When cubic LiPtIn2 [Fm-3m, no. 225] is calculated with DFT-r2SCAN, the bulk elastic modulus is 101 GPa. When hexagonal MnOs3 [P6_3/mmc, no. 194] is calculated with DFT-r2SCAN, the bulk elastic modulus is 276 GPa. When orthorhombic Ta3Ge [Cmcm, no. 63] is calculated with DFT-r2SCAN, the bulk elastic modulus is 208 GPa. We ran DFT-r2SCAN on orthorhombic LiZnGaAs2 [Fdd2, no. 43] and found that its bulk elastic modulus is 64 GPa.